Calculated properties

Q: What does DFT-r2SCAN give for Pt$_{16}$Si$_{15}$As in Pm?
A: The average energy of the filled Pt d states is -5.05 eV.